Simulation summary

## double perovskite barium yttrium tantalate in Fm-3m
r2SCANh results
remark: of the electrons alone, at long wavelengths
refractive index: 2.02
linear birefringence: 0.000

## monoclinic double perovskite strontium yttrium niobate
r2SCAN meta-GGA results
remark: of the electrons alone, at long wavelengths
refractive index: 2.06
linear birefringence: 0.0103